K₃La(PO₄)₂ (P2₁/m) / r²SCAN (remark: has imaginary modes; without LO-TO splitting) / highest zone-center phonon 1102 cm-1